- hexagonal Zr5Sn3N [P63/mcm, No. 193], geometry optimized at the r²SCAN level: r²SCAN + SOC ballistic conductance per unit area across the (0001) plane 0.347 ×10¹⁵ S/m², ballistic conductance per unit area across the (10-10) plane 0.237 ×10¹⁵ S/m², ballistic conductance per unit area across the (11-20) plane 0.239 ×10¹⁵ S/m², ballistic conductance per unit area across the (10-11) plane 0.322 ×10¹⁵ S/m²
- decomposition of chemisorbed or physisorbed Al(CH2CHCH2)I to surface-bound Al(CH2CHCH2) and I on Al/Ir-terminated IrAl(110): r²SCAN+rVV10//rev-vdW-DF2 (remark: this method puts whole depositions too far uphill) reaction energy with each species adsorbed separately -0.10 eV
- the gas-phase dissociation MgCp(NHMe)⁻ → MgCp + NHMe⁻: ωB97M-V//ωB97X-D3(BJ) (remark: not checked against measurements; the ion is at best metastable) energy of dissociation at 0 K 2.74 eV
- Gd-doped m-Hf0.5Zr0.5O2 (P21/c), 6.25 cat% Gd, with 1.56% compensating O vacancies, σ = 0, single SQS configuration, Hf15Zr15Gd2O63: r²SCAN (remark: not checked against measurements; 4f levels left out) calculated band-gap energy (counting any defect levels) 4.25 eV
- an O vacancy in a stack of amorphous Al2O3 between TiN(001) electrodes, 5.4 Å from the electrode's outer plane at interface 1, in the amorphous Al2O3, at a site bonded to 3 Al, 8.6×10¹³ per cm²: HSE (remark: one site in one model) q at EF of the electrode 2 e, number of electrons transferred from the defect to the electrode (Bader) 1.35, shortest distance across the vacancy, Al-Al 3.96 Å
- H2Se/W(110), clean surface, intact molecule, surface coverage 0.88 nm^-2: RPBE (remark: the same calculation in r2SCAN+rVV10 missed its lab check; at best metastable, as a reacted form is lower in r2SCAN+rVV10) Ead (negative values indicate attraction to the surface) -0.51 eV
- α-Al2O3, C substitutional on O, most stable configuration of each charge state: DD-r²SCAN (remark: not checked against measurements) (0/−1) charge transition level above the VBM 4.95 eV, pressure coefficient of the (0/-1) transition level relative to the valence band maximum 9 meV/GPa, pressure coefficient of EC − ε(0/-1) 41 meV/GPa
- gaseous SbFBr⁺, singlet, cation of: bromofluoroantimony: ωB97X-D3(BJ) distance between the antimony and fluorine atoms 1.856 Å, distance between the antimony and bromine atoms 2.360 Å, Br–Sb–F angle 98 degrees
- O2 as a molecular interstitial in an amorphous oxide with cation composition In:Zn = 5:1, at a site beside a void where it rests at charge 0 as a triplet O2 molecule, with O bonded to In at 2.65 Å, and O bonded to In at 2.54 Å: HISS (remark: a learned potential made the glass; not checked against measurements, and a related check on crystals missed; one site in one model) effective correlation energy U_eff 1.23 eV
- HF2⁻-mediated Ga–O bond breaking with NH4⁺ participation in the Ga2O3 model compound Ga(OH)2(H2O)-OGa(OH)2(H2O) in water, with 3 extra waters treated explicitly, 1 mol L⁻¹ preassembled etchant, metal first coordinates the incoming group: ωB97M-V/SMD//B3LYP-D4 (remark: this method missed its lab check; includes the metal's uptake of water; the metal may hold too few waters; forms with a further bridge, which can be much lower, were left out) relative electronic energy of the product complex (separated reactants set to zero) -116.8 kJ mol⁻¹
- the aqueous cleavage of the Ge-Si bond of Ge(GeH3)2(OH)-SiH3 (a cluster model of SiGe) by F⁻, 3 further explicit waters, etchant at 1 mol/L, direct path with no adduct: LC-ωPBE-D3(BJ)/SMD//B3LYP-D4 (remark: this method missed its lab check; no saddle was found, so a constrained structure stands in for it) free energy of activation for step 1 (Ge-Si bond rupture with Ge-F bond formation) relative to the separate reactants at 25 °C 155.7 kJ mol⁻¹
- intermediate 2 of the Si(GeH3)2F-GeH3 + HF2⁻ reaction in water (Si–Ge scission, cluster model of SiGe), 3 further explicit waters, etchant at 1 mol/L, associative path; at this point: with the bond broken and a new group on the center: B3LYP-D4/C-PCM silicon–germanium separation along the bond to the leaving group 4.197 Å